Calculated properties

Task: estimate the r2SCAN result for Ni₂TaSi in #44.
Answer: cell volume per atom 13 Å3/atom

Q: What does r2SCAN+D4 give for GaGeTe in R-3m?
A: The modulus of rigidity is 22 GPa and the Young's modulus E is 52 GPa.

Task: estimate the r2SCAN result for GaTi₃N₄ in #166.
Answer: E_f -1.4 eV atom⁻¹

Q: What does r2SCAN+rVV10 give for In₂MoO₆ in #60?
A: The magnetization M is 0.0 μ_B/atom.

Task: estimate the r2SCAN result for Lu2Ta5V3Fe20 in I-4m2.
Answer: cell volume per atom 14 Å3/atom

Q: What does r2SCAN+rVV10 give for TaC₂O₆ in #1?
A: The E_f is -1.9 eV atom⁻¹.

Q: What does r2SCAN give for SrAgAuGe in #59?
A: The density is 8.31 g cm⁻³, the energy relative to the most stable decomposition products is 25 meV/atom, the E_coh per atom is 3.53 eV atom⁻¹ and the DOS(EF) is 0.37 per eV per atom.

Task: estimate the r2SCAN+DMFT at 600 K with a fixed double counting, paramagnetic result for Y₉Fe₄Ni₂ in #2 (double counting: fixed, bands: r2scan, kelvin: 600).
Answer: paramagnetic DMFT band gap 0.0 eV, maximum persistent local magnetic moment along one axis in the paramagnetic state (DMFT) 0.99 Bohr magnetons and maximum root-mean-square z component of the instantaneous local moment in DMFT 2.03 Bohr magnetons

Q: What does r2SCAN give for AgZrNS in #59?
A: The density is 6.04 g cm⁻³ and the E_coh per atom is 5.30 eV atom⁻¹.

Q: What does r2SCAN give for Mn₂Ir in #63?
A: The calculated energy band gap is 0.0 eV.

Q: What does r2SCAN give for Ti₃CrC₄ in #65 (remark: the magnetic order is undecided)?
A: The maximum local moment m_max is 1.72 Bohr magnetons, the net magnetization is 0.26 T, the Fermi-level spin polarization magnitude is 44 % and the lowest energy among non-FM spin configurations, referenced to FM is 1 meV per magnetic atom.

Q: What does r2SCAN give for Ta2VN5 in P21/c?
A: The energy relative to the most stable decomposition products is 116 meV/atom and the E_coh per atom is 6.64 eV atom⁻¹.